At the r2SCAN meta-GGA level, AgSn2Sb3 [Immm] shows a crystal density of 7.28 g/cm³, a ΔE vs. competing phases of 107 meV atom⁻¹, an E_coh per atom of 2.74 eV atom⁻¹ and an electronic density of states at the Fermi level N(EF) of 0.49 per eV per atom.
According to r²SCANh, NaCu₁₅P₁₆N₃₂ [I4̄] has a crystal density of 5.19 g/cm³ and a ΔE vs. competing phases of 16 meV atom⁻¹.
At the r2SCAN meta-GGA level, β-MoB₂ [R3̄m] shows a crystal density of 7.14 g/cm³, a ΔE vs. competing phases of -51 meV atom⁻¹, an E_coh per atom of 6.45 eV atom⁻¹ and an electronic density of states at the Fermi level N(EF) of 0.30 per eV per atom. Experiment gives it a density of 7.12 g/cm³ (rhomb). Experiment gives MoB2 (phase not stated) a cohesive energy of 446.1 kcal/mol (derived from formation enthalpy at 298 K).
At the r2SCAN meta-GGA level, V₄CrRu [P3m1] shows a crystal density of 7.69 g/cm³, a ΔE vs. competing phases of 40 meV atom⁻¹, an E_coh per atom of 4.95 eV atom⁻¹ and an electronic density of states at the Fermi level N(EF) of 0.58 per eV per atom.
At the r²SCANh level, ordered Mg₁.₈₇₅Zn₀.₁₂₅C [F4̄3m] shows a crystal density of 2.79 g/cm³ and a ΔE vs. competing phases of 193 meV atom⁻¹.
According to r2SCAN meta-GGA, SrHfAs₂ [R3̄m] has a crystal density of 7.01 g/cm³, a ΔE vs. competing phases of -107 meV atom⁻¹, an E_coh per atom of 4.80 eV atom⁻¹ and an electronic density of states at the Fermi level N(EF) of 0.10 per eV per atom.
At the r2SCAN meta-GGA level, La₃WSi₆O₁₈ [P3] shows a crystal density of 4.54 g/cm³, a ΔE vs. competing phases of 137 meV atom⁻¹ and an E_coh per atom of 6.60 eV atom⁻¹.
According to optB86b-vdW, 2H-MoTe2 [P63/mmc] has a crystal density of 7.67 g/cm³ and a ΔE vs. competing phases of -78 meV atom⁻¹. In experiments on MoTe2 (P63/mmc), the density is 7.78 g/cm³ (hexagonal, powder, theoretical density from lattice constants).
At the r2SCAN meta-GGA level, Ga2Al2GeO8 [C2/m] shows a crystal density of 4.91 g/cm³, a ΔE vs. competing phases of 5 meV atom⁻¹ and an E_coh per atom of 5.53 eV atom⁻¹.
At the r²SCAN+rVV10 level, Ba₃ZnO₄ [R3̄c] shows a crystal density of 6.11 g/cm³, a ΔE vs. competing phases of 29 meV atom⁻¹ and an E_coh per atom of 5.02 eV atom⁻¹.
At the r2SCAN meta-GGA level, epsilon-Cu₃Sn [Pmmn] shows a crystal density of 9.16 g/cm³, a ΔE vs. competing phases of 32 meV atom⁻¹, an E_coh per atom of 3.70 eV atom⁻¹ and an electronic density of states at the Fermi level N(EF) of 0.26 per eV per atom. Experiment gives it a density of 8.9 g/cm³ (orthorhombic Cu3Ti type).
According to r2SCAN meta-GGA, Ta₂NbIr [Fm3̄m] has a crystal density of 16.12 g/cm³, a ΔE vs. competing phases of 80 meV atom⁻¹, an E_coh per atom of 7.81 eV atom⁻¹ and an electronic density of states at the Fermi level N(EF) of 0.28 per eV per atom.
According to r²SCAN+rVV10, gamma-Zn3(PO4)2 [P21/c] has a crystal density of 4.09 g/cm³ and an E_coh per atom of 4.85 eV atom⁻¹. When Zn3(PO4)2 (monoclinic) is measured, the density is 4 g/cm³ (288 K).
According to r2SCAN meta-GGA, CuVO3 [C2/c] has a crystal density of 4.12 g/cm³, a ΔE vs. competing phases of 0 meV atom⁻¹ and an E_coh per atom of 5.33 eV atom⁻¹.
At the r²SCAN+rVV10 level, SrGdBi [P4/nmm] shows a crystal density of 7.30 g/cm³, a ΔE vs. competing phases of 10 meV atom⁻¹, an E_coh per atom of 3.83 eV atom⁻¹ and an electronic density of states at the Fermi level N(EF) of 0.52 per eV per atom.
According to r²SCAN+rVV10, Tb₄As₃Se [I4/mmm] has a crystal density of 8.03 g/cm³, a ΔE vs. competing phases of 1 meV atom⁻¹ and an electronic density of states at the Fermi level N(EF) of 0.20 per eV per atom.
According to r²SCAN+rVV10, BaAg₂GeS₄ [I222] (without spin polarization) has a crystal density of 4.93 g/cm³ and an E_coh per atom of 4.05 eV atom⁻¹. In experiments on BaAg2GeS4 (tetragonal, I-42m), the density is 4.93 g/cm³ (calculated from X-ray cell).
According to r2SCAN meta-GGA, K₂GeAs₂ [Ibam] has a crystal density of 3.23 g/cm³, a ΔE vs. competing phases of -30 meV atom⁻¹ and an E_coh per atom of 2.78 eV atom⁻¹.
At the r²SCAN+rVV10 level, ordered Mg₀.₂₅Zn₀.₇₅O [Pmn2₁] shows a crystal density of 5.03 g/cm³, a ΔE vs. competing phases of 31 meV atom⁻¹ and an E_coh per atom of 4.24 eV atom⁻¹.
According to r²SCAN+rVV10, AgInSeS [I212121] has a crystal density of 5.37 g/cm³, a ΔE vs. competing phases of 5 meV atom⁻¹ and an E_coh per atom of 3.42 eV atom⁻¹.
According to r2SCAN meta-GGA, Ti5CoSb2 [I4/mcm] has a crystal density of 6.50 g/cm³, a ΔE vs. competing phases of 40 meV atom⁻¹, an E_coh per atom of 4.63 eV atom⁻¹ and an electronic density of states at the Fermi level N(EF) of 0.94 per eV per atom.
According to r2SCAN meta-GGA, Cu₂CdSiSe₄ [Pmn2₁] has a crystal density of 5.40 g/cm³, a ΔE vs. competing phases of -2 meV atom⁻¹ and an E_coh per atom of 3.43 eV atom⁻¹.
At the r2SCAN meta-GGA level, Fe₃CoNi₆ [P2₁/m] shows a crystal density of 8.79 g/cm³, a ΔE vs. competing phases of 72 meV atom⁻¹, an E_coh per atom of 4.74 eV atom⁻¹ and an electronic density of states at the Fermi level N(EF) of 0.62 per eV per atom.
According to r²SCAN+U, MgV2O4 [I41/a] has a crystal density of 4.22 g/cm³ and a ΔE vs. competing phases of -32 meV atom⁻¹. As measured, MgV2O4 (spinel, Fd-3m) has a density of 4.246 g/cm³ (X-ray density).
According to r²SCAN+rVV10, NdH₂Cl [R3̄m] has a crystal density of 4.69 g/cm³ and a ΔE vs. competing phases of -20 meV atom⁻¹.
At the r2SCAN meta-GGA level, scheelite-type ZrGeO₄ shows a crystal density of 6.00 g/cm³, a ΔE vs. competing phases of -12 meV atom⁻¹ and an E_coh per atom of 6.26 eV atom⁻¹.
At the r²SCAN+rVV10 level, CsErCdTe₃ [Cmcm] shows a crystal density of 6.04 g/cm³ and a ΔE vs. competing phases of -20 meV atom⁻¹. Experiment gives it a density of 6.016 g/cm³ (orthorhombic, calculated from X-ray cell).
At the r2SCAN meta-GGA level, Rh₂ZrGa [I4/mmm] shows a crystal density of 9.82 g/cm³, a ΔE vs. competing phases of -63 meV atom⁻¹, an E_coh per atom of 5.80 eV atom⁻¹ and an electronic density of states at the Fermi level N(EF) of 0.26 per eV per atom.
According to r2SCAN meta-GGA, YTa₃C₄ [R3̄m] has a crystal density of 11.69 g/cm³, a ΔE vs. competing phases of 7 meV atom⁻¹, an E_coh per atom of 7.97 eV atom⁻¹ and an electronic density of states at the Fermi level N(EF) of 0.22 per eV per atom.
At the r2SCAN meta-GGA level, GaSe [Pnnm] shows a crystal density of 4.69 g/cm³, a ΔE vs. competing phases of 97 meV atom⁻¹ and an E_coh per atom of 3.28 eV atom⁻¹. When GaSe (hexagonal, P63/mmc) is measured, the density is 5.03 g/cm³.
According to r2SCAN meta-GGA, La₁₂Ni₆Au [Im3̄] has a crystal density of 7.15 g/cm³, a ΔE vs. competing phases of 4 meV atom⁻¹, an E_coh per atom of 4.42 eV atom⁻¹ and an electronic density of states at the Fermi level N(EF) of 0.82 per eV per atom.
At the r²SCAN+rVV10 level, Rb₂CrF₈ [Pnma] shows a crystal density of 3.97 g/cm³, a ΔE vs. competing phases of 93 meV atom⁻¹ and an E_coh per atom of 3.60 eV atom⁻¹.